Simulation summary

The 197Au Mössbauer resonance in monoclinic AuFrSiS3 in C2/m was studied in r2SCAN+rVV10, where its QS(Au) equals -6.16 mm/s, its EFG tensor eigenvalue Vzz for Au equals -58.1 ×10²¹ V/m² and its EFG asymmetry parameter η at the Au site equals 0.02.
The 193Ir Mössbauer spectrum of RbAg2IrCl8 in P-1 was studied in r2SCAN+rVV10, where its QS(Ir) equals -2.03 mm/s, its EFG tensor eigenvalue Vzz for Ir equals -12.5 ×10²¹ V/m² and its EFG asymmetry parameter η at the Ir site equals 0.55.
monoclinic IrInF6 in C2/m was studied in r2SCAN+rVV10, where its size of the Ir NMR quadrupolar coupling CQ equals 175 MHz and its frequency of the uppermost Ir NQR line equals 89.6 MHz.
monoclinic Rh2Ni2Mo in C2/m was studied in r2SCAN+SOC, where its magnetocrystalline anisotropy K equals 0.0032 MJ/m³ and its MCA energy equals 0.0004 meV per magnetic atom.
monoclinic iron distannide in C2/m was studied in r2SCAN+SOC, where its orbital magnetic moment of iron with spins along [−0.61 0 1] equals 0.075 Bohr magnetons and its Fe orbital moment for magnetization along the b axis equals 0.081 Bohr magnetons.
ZrNb3S6 in P6322 was studied in r2SCAN, where its mean Bader effective charge QB of Zr equals 1.90 e, its mean Bader effective charge QB of Nb equals 1.51 e and its mean Bader effective charge QB of S equals -1.07 e.
hexagonal Nb3NiSe6 in P6322 was studied in r2SCAN+SOC, where its magnetocrystalline anisotropy K equals -0.037 MJ/m³ and its MCA energy equals -0.046 meV per magnetic atom.
Within r2SCAN, YAuO3 in P21/m is found to have an EFG tensor eigenvalue Vzz for Au of -17.5 ×10²¹ V/m², an EFG asymmetry parameter η at the Au site of 0.74, a size of the Au NMR quadrupolar coupling CQ of 232 MHz and a frequency of the uppermost Au NQR line of 126 MHz.
Within r2SCAN, tetragonal GaCu2Sr5 in I4/mcm is found to have an EFG tensor eigenvalue Vzz for Ga of 0.49 ×10²¹ V/m² and an EFG asymmetry parameter η at the Ga site of 0.00.
tetragonal distrontium iridium tetroxide in I4/mmm was studied in r2SCAN, where its magnitude of the spin contribution to the iridium magnetic moment in the presence of SOC equals 0.18 Bohr magnetons and its net spin moment with SOC equals 0.39 μB per formula unit.
Sc3Co3Zn8 in Immm was studied in r2SCAN+SOC, where its magnetocrystalline anisotropy K equals 0.28 MJ/m³, its MCA energy equals 0.13 meV per magnetic atom, its anisotropy field equals 3.0 T, its dimensionless magnetic hardness (κ) equals 2.48 and its theoretical maximum energy product equals 12 kJ/m³.
Within r2SCAN+SOC, Sc4CoNi3 in P4/mmm is found to have a magnetocrystalline anisotropy K of -0.039 MJ/m³ and a MCA energy of -0.030 meV per magnetic atom.
Within r2SCAN with HSE06 band edges, Mg on the Ga site in monoclinic Ga4Y2Sr6O15 in C2 (Wyckoff position 4c at (0.19, 0.07, 0.76), growth conditions giving the defect its lowest formation energy) is found to have a defect formation energy E^f for a mid-gap Fermi level of 0.41 eV.
trigonal Mg2SeS in P3m1 was studied in r2SCAN (remark: signs depend on the cell's orientation), where its d33 (SHG) equals -0.34 pm/V.
rhombohedral Al4CdP4Se in R3m was studied in r2SCAN, where its square root of the c-axis mean-square displacement (MSD) of Cd at 298 K equals 0.105 Å, its 298 K rms displacement ⟨u_⊥c²⟩^(1/2) of cadmium atoms equals 0.138 Å, its square root of the c-axis mean-square displacement (MSD) of Al at 298 K equals 0.089 Å, its 298 K rms displacement ⟨u_⊥c²⟩^(1/2) of aluminum atoms equals 0.089 Å, its square root of the c-axis mean-square displacement (MSD) of P at 298 K equals 0.086 Å and its 298 K rms displacement ⟨u_⊥c²⟩^(1/2) of phosphorus atoms equals 0.085 Å.
Within r2SCAN+SOC, HfMnPd14 in P4/mmm is found to have a magnetocrystalline anisotropy K of -0.017 MJ/m³ and a MCA energy of -0.025 meV per magnetic atom.